With DFT-HSE06, we obtain for Bi_{Sn}[0] in Bi2LaSn (space group P4/mmm, No. 123) (32-atom supercell) a density of states within about 0.4 eV of the Fermi energy of 0.527 states/eV per atom.